LDA (VWN) predicts that ScAlO3 (I4/mcm) has a theoretical E_g of 2.72 eV. BLYP predicts that Si7C3 (R3m) (ε_biax = -0.75% in the (0001) plane) has a theoretical E_g of 0.00 eV.